Calculated properties

* bare alpha-quartz SiO2 (0001) with bridging-oxygen (siloxane) termination, reaction GaMe3 → GaMe2* + Me* (dissociative adsorption), in-plane supercell area of 1.44 nm²: rev-vdW-DF2//r2SCAN+rVV10 (remark: r2SCAN+rVV10 missed its lab check on barriers; may be largely strain) barrier height ΔE‡ referenced to the adsorbed reactant state 2.85 eV, E(TS) − E(separated reactants) 2.41 eV, overall ΔE‡ (greatest rise from any state to any that follows it) 2.85 eV
* (111) surface of silicon with every outermost atom terminated by a single hydrogen atom, etch step (*Si)3Si(CH3) + H2O(g) → (*Si)2Si(CH3)(OH) + *SiH (H2O breaking the Si-Si back bond), simulation cell of 1.15 nm²: rev-vdW-DF2//r2SCAN+rVV10 (remark: r2SCAN+rVV10 missed its lab check on barriers) ΔE‡ relative to the adsorbed reactants 2.02 eV, ΔE‡ measured from the separated reactants 1.90 eV, backward barrier 1.59 eV
* a-Si3N4 surface model with 4.3 NH2 sites and 4.3 NH sites per nm², etch step (*N)2Si(OH)2 + H2O(g) → (*N)Si(OH)3 + *NH (H2O breaking the Si-N back bond; once the site has reacted with 1 H2O), Si center, neighbors before reaction O (1.65 Å), O (1.66 Å), N (1.74 Å) and N (1.74 Å), scission of the 1.74 Å bond, 1.16 nm² cell: HSE06-D3(BJ)//r2SCAN+rVV10 (remark: r2SCAN+rVV10 missed its lab check on barriers; its edge-sharing tetrahedra may be unusually reactive; one patch of a glass that a learned potential made; one site of one small amorphous model; the surface is metastable, as it has a lower form) ΔE‡ relative to the adsorbed reactants 1.57 eV, ΔE‡ measured from the separated reactants 0.86 eV, backward barrier 1.35 eV
* Ge(111), with one H on each top Ge atom, etch step (*Ge)2GeF2 → the surface without it + GeF2(g) (GeF2 leaving; once the site has reacted with 1 HF), 1.25 nm² cell: r2SCAN+rVV10 (remark: this method missed its lab check on barriers; the products lie above the transition state; the saddle covers only part of the step; the saddle may be that of another motion) E_act 1.55 eV, max(E_later − E_earlier) over all pairs of states on the reaction pathway, desorption included 2.20 eV
* pristine GaAs(110) surface with −1.5% strain applied in the surface plane, reaction PH3(g) → PH2* + H* (dissociative adsorption; PH2 goes to the Ga atom and H to the As atom) at two bonded surface atoms (bare Ga and bare As), A = 1.31 nm² per surface cell: r2SCAN+rVV10 (remark: this method missed its lab check on barriers) forward reaction barrier from the adsorbed state 1.43 eV, apparent barrier referenced to separated reactants 0.61 eV, reverse activation barrier Ea(rev) 1.13 eV
* Si0.5Ge0.5(100)-2×1 capped with one F per dimer atom, etch step (*Ge)(*Si)(*SiF)GeF + F(g) → (*Ge)(*Si)GeF2 + *SiF• (F• breaking the Ge-Si dimer bond, from the Ge side), at a site where one Ge atom starts bonded to F at 1.74, Si at 2.40, Si at 2.47, Ge at 2.44 Å, 1.22 nm² cell: HSE06-D3(BJ)//r2SCAN+rVV10 (remark: this method missed its lab check on barriers; a barrierless path may exist; a lower path may exist; any barrier to the etchant's arrival is left out; its electronic state is in doubt; one random arrangement of the alloy; semilocal DFT tends to lower or remove radicals' barriers; the saddle covers only a later part of the step) forward activation energy, relative to the initial state (IS) 0.13 eV, energy of the TS referenced to the separated reactants -2.45 eV
* otherwise clean (001) surface of InAs in the β2(2×4) structure, reaction C2H5* + H* → C2H6(g) (recombinative desorption) at a threefold atom at the trench's edge and the dimer atom that it bears (In-C2H5 and As-H), A = 2.96 nm² per surface cell: RPBE//r2SCAN+rVV10 (remark: r2SCAN+rVV10 missed its lab check on barriers; a higher saddle may lie on the way) ΔE‡ 1.57 eV, Eb,rev referenced to the adsorbed products 2.24 eV